Computed values

tetragonal HfO2, Bi substitutional on Hf, μ_i = μ_i(pure element) for every species / rev-vdW-DF2 with HSE06 band edges (remark: not checked against measurements) / formation energy with the Fermi level at midgap 7.32 eV / favored charge state for the Fermi level at the gap center -1 e
GeH(GeH3)2-H oxidation at the Ge-H bond (Ge cluster model, oxidant: HO2⁻, solvent: water), single-step oxidation in 1 M etchant, 2 extra water molecules treated explicitly / ωB97M-V/C-PCM//B3LYP-D4 (remark: this method missed its lab check) / G(reactant complex) − G(separated reactants) at 25 °C 37.8 kJ mol⁻¹ / ΔG(separated reactants → product complex) at 25 °C -332.8 kJ mol⁻¹
shorted metal-ferroelectric-metal structure of Pca2_1 Hf0.5Zr0.5O2(001) with Ta-terminated TaN(111) as top and bottom electrodes, 8 cation planes thick, ordered alloy, rock-salt TaN strained to fit the film, abrupt single-domain model, polarization counted from cubic fluorite, polarized from bottom to top, with one O moved from the film's outermost layer into the electrode at the bottom interface, one per 79 Å², neutral cell / PBEsol with a finer k-mesh on r2SCAN+rVV10 geometries (remark: not checked against measurements; an electrode reconstructed; the defect is spread over several sites; an unfinished lab check has two electrodes in the wrong order) / O transfer energy from the film into the electrode 0.62 eV
β-Si3N4(0001) with NH2 and NH coverages of 6.0 and 6.0 nm⁻², band of the antisymmetric N-H stretch of weakly hydrogen-bonded NH2 bonded to Si (2 modes per cell) at the reacting site after the step N-H* + Si(nPr)Cl3 → N-Si(nPr)Cl2* + HCl, 1.5 nm² surface cell / r2SCAN+rVV10 (remark: not checked against measurements; the product may have lower forms) / surface-normal component of the infrared intensity per cell 21 km/mol
the reaction CO* → C* + O* on Al/Ir-terminated IrAl(110) / optB88-vdW//rev-vdW-DF2 (remark: not checked against measurements) / reaction energy with each species adsorbed separately 1.40 eV
monoclinic ZrO2, Al substitutional on Zr, charge +1, spin 1, about C1 symmetry, nucleus: Al with 6 O at 1.85 to 2.10 Å, part of the defect, 2.1 Å from the atom with the most spin / hybrid DFT (HSE06) (remark: a lower, rearranged state exists; the isotropic part lacks core polarization) / smallest-magnitude principal value of the ²⁷Al hyperfine tensor -6.75 MHz / principal ²⁷Al hyperfine coupling of second-largest magnitude -7.76 MHz / ²⁷Al principal hyperfine constant A_ii (largest in magnitude) -8.33 MHz
fluorinated α-phase Al2O3(0001) with 15.3 F per square nanometre, reaction Al* + 3 F* + 3 Zn(C2H5)2(g) → Al vacancy + Al(C2H5)3(g) + 3 ZnF(C2H5)(g) at a top Al atom (originally bonded to 3 O and 3 F), 1.37 nm² supercell / RPBE//r2SCAN+rVV10 (remark: r2SCAN+rVV10 missed its lab check on which materials etch) / overall reaction energy, normalised to the number of atoms removed 4.59 eV
bare bixbyite In2O3(111), reaction In* + 3 CH3SH(g) → In vacancy holding 3 H + In(SCH3)3(g) at a top In atom (originally bonded to 5 O), 1.78 nm² cell / r2SCAN+rVV10 (remark: this method missed its lab check on which materials etch) / overall reaction energy, normalised to the number of atoms removed -0.44 eV
low-cristobalite SiO2(101) with 4.9 single silanol groups per square nanometre, reaction O-Zr(C5H5)(NMe2)2* + NH3 → O-Zr(C5H5)(NH2)(NMe2)* + HNMe2 (co-reactant's ligand exchange; following O-H* + ZrCp(NMe2)3 → O-Zr(C5H5)(NMe2)2* + HNMe2; the grafted Zr is bonded to one O of the surface), 1.63 nm² supercell / RPBE//r2SCAN+rVV10 (remark: r2SCAN+rVV10 missed its lab check on barriers; a barrierless path may exist; a higher saddle may lie on the way; a lower path may exist; other bonds change too) / activation energy referenced to an intermediate 1.58 eV / TS energy vs. separated reactants 0.82 eV / reverse barrier relative to an intermediate state 0.15 eV / max(E_j − E_i) over all states i and later states j of the reaction path, including the desorbed state 1.58 eV
asymmetric Σ3 (552)//(112) tilt boundary about [1-10] in BCC W / DFT (PBEsol) (remark: the same calculation in r2SCAN missed its lab check) / specific grain boundary energy 2.316 J m⁻²
antiparallel bilayer of ZrS2 on GaSe sliding from AbbA BaC to AbbA CbA stacking, anion positions in capital letters, lowest plane first, strained to remove the lattice mismatch / r2SCAN+rVV10 (remark: not checked against measurements) / lattice constant 3.715 angstrom / in-plane biaxial strain of the GaSe layer -0.96 % / in-plane biaxial strain of the ZrS2 layer 1.04 % / change in the vacuum-to-vacuum electric potential difference, top minus bottom -7.9 mV / magnitude of ΔP_2D/2 on switching (out-of-plane dipole per unit area) 0.035 pC/m / interlayer binding energy (in AbbA CbA stacking) 16.09 meV/Å²
O_i in a-Ga-Zn-O (Ga:Zn = 1:1), site giving a peroxo group in the 0 state, bound through one O to two Zn at 1.96 and 1.98 Å and through the other to Ga at 1.91 Å and Zn at 2.17 Å / DD-PBE0 (remark: a learned potential made the glass; not checked against measurements, and a related check on crystals missed; a single hole may be bound too weakly; one site in one model) / (−/0) charge transition level below the CBM 1.53 eV / (2−/−) charge transition level below the CBM 2.14 eV / (−/0) charge transition level above the VBM 2.91 eV / (2−/−) charge transition level above the VBM 2.30 eV